First-principles data

## orthorhombic MgSiN2, aluminum atom occupying a silicon lattice site, 25% Al-doped
DFT-LDA results
remark: doubtful
net spin moment of the cell: 0.384 μB
largest spin moment on one atom: 0.023 μB

## ZrMoS4 (Cm, monoclinic)
DFT (PBE) results
density of states within about 0.2 eV of the Fermi level: 0.571 states/eV per atom

## chalcopyrite MgGeP2, (110) face, t_film = 8.2 Å
DFT (PBEsol) results
remark: doubtful: it includes the strain energy of another functional's geometry
surface energy: 0.8 J/m²

## GaAlO3 (R-3, rhombohedral), (0001) face, t_film = 17.9 Å
DFT (PBE) results
electron affinity: 3.0 eV

## SnP (P-3m1, trigonal), (11-20) face, t_film = 6.2 Å
DFT-LDA results
remark: doubtful: it includes the strain energy of another functional's geometry
surface energy: 0.6 J/m²

## Cr2GaC MAX phase (P63/mmc, hexagonal), nitrogen atom occupying a carbon lattice site, 25% N-doped
WC results
density of states within about 0.4 eV of the Fermi level: 0.977 states/eV per atom

## B2PSb (P3m1, trigonal), (11-20) face, t_film = 6.9 Å
HSE03 results
electron affinity: 4.1 eV

## Fe2Ni3 (C2/m, monoclinic)
DFT (PBEsol) results
volume: 11 Å³ per atom

## WSSe (Cm, monoclinic), two-dimensional (2D) nanosheet, 3 monolayers
DFT-LDA results
remark: doubtful
electron affinity: 4.2 eV

## alpha-quartz GeO2, (0001) face, t_film = 7.6 Å
HSE06@PBE results
electron affinity: 5.1 eV

## Sc4InN5 (C2/m, monoclinic), (110) face, t_film = 12.1 Å
DFT (PBEsol) results
calculated smallest direct gap: 0.923 eV

## kotoite-type Mg3B2O6, copper atom occupying a magnesium lattice site (site 2 of 2), site fraction 1/12
DFT (PBEsol) results
substitution energy: 5.1 eV

## HfSnO4 (Cmmm, orthorhombic), neutral hafnium antisite on the tin site, relative to the pure elements, supercell of 24 atoms
MACE-MPA-0 (machine-learned potential) results
defect formation energy: -5.6 eV

## WPb2 (P6222, hexagonal)
DFT (PBE) results
density of states within about 0.2 eV of the Fermi level: 0.703 states/eV per atom

## TiW2 (P-3m1, trigonal), (0001) face, t_film = 16.5 Å
DFT (PBEsol) results
surface energy: 4.0 J/m²

## Heusler Ni2MnSn, (110) face, t_film = 4.2 Å
DFT (PBEsol) results
surface energy: 1.5 J/m²

## CsErSe4 (P4/nbm)
r2SCAN meta-GGA results
remark: not the ground state
net moment: 0.5 μB per atom

## In2AsP (P-4m2, tetragonal)
DFT (PBEsol) results
calculated gap between filled and empty levels: 0.060 eV

## CoNiCu (I4mm, tetragonal), (110) face, t_film = 8.8 Å
DFT (PBEsol) results
work function: 4.6 eV

## Hf6CoNi3Si6 (Cm)
r2SCAN+rVV10 results
volume: 15 Å³ per atom

## 2H-AlP, silicon atom occupying a phosphorus lattice site, site fraction 1/18
PBE+D3(BJ) results
remark: doubtful
net spin moment of the cell: 0.000 μB
largest spin moment on one atom: 0.000 μB

## VWSi4 (Cmmm), (010) surface, 7.8 Å film
r2SCAN meta-GGA results
density of states within about 0.2 eV of the Fermi level: 0.603 states/eV per atom

## Cu3In2AlO6 (C2/m, monoclinic), (100) face, t_film = 7.1 Å
DFT (PBE) results
calculated smallest direct gap: 0.190 eV

## TiMnZnPb (Pmm2), (110) surface, 9.4 Å film
DFT (PBE) results
remark: doubtful
work function: 4.0 eV